Simulation summary

Q: What does transition-state theory on PBEsol give for a single Nb adatom on Al(100) (remark: the same calculation in r2SCAN+rVV10 missed its lab check on barriers; the adatom is metastable, as it's lower once it enters or rearranges the surface; functionals disagree on its spin; the prefactor is assumed, and may be tenfold off; only a scale, as the barrier is under 3 kT)?
A: The rate per path of the adatom exchange mechanism with a surface-layer atom at 400 °C is 1.2e+12 s⁻¹.